First-principles data

pristine GaN(10-10), F atom (bonded to Si, and to Ga of the surface; F-Si 1.76 Å, F-surface Ga 2.04 Å) of intact adsorbed SiF4, areal coverage of 1.01 per square nanometer; r2SCAN on r2SCAN+rVV10 geometries (remark: partly dissociated, with a bond stretched by over 18%); Bader charge of F (ground state) -0.84 e; Bader charge of F (with the core hole, counting its charge) -0.06 e; adsorbate's gain of Bader electrons with the core hole (which overstates the charge transfer) 0.19
clean c-TaN(100) with a distorted structure, F atom (bonded to W) of intact adsorbed WF6, areal coverage of 0.65 per square nanometer; r2SCAN on r2SCAN+rVV10 geometries (remark: the thin slab distorts; the surface is metastable, as it has a lower form; a lower magnetic state wasn't used; a bond of the surface opens); Bader charge of F (ground state) -0.65 e; Bader charge of F (with the core hole, counting its charge) 0.02 e; adsorbate's gain of Bader electrons with the core hole (which overstates the charge transfer) 0.74